DFT results

Formula	Space group	Case	Functional	Remark	Isotropic ¹⁷O hyperfine coupling a [MHz]	Axial ¹⁷O hyperfine coupling b (A∥ = a + 2b) [MHz]	Quadrupole coupling eQVzz/h of ¹⁷O [MHz]	Net spin on the atom (in its Voronoi cell) [electrons]
indium gallium zinc oxide InGaZnO4	No. 10	complex formed by the Zn vacancy and an Al-on-Zn substitution (V_Zn–Al_Zn), Ga and Zn ordered in rows, charge 0, spin 1/2, about C1 symmetry, nucleus: O with 3 In at 2.10 Å, 3.1 Å from the atom with the most spin	PBEsol on HSE06 geometries	this charge is never the stable one	-10.3	-17.8	1.90	0.118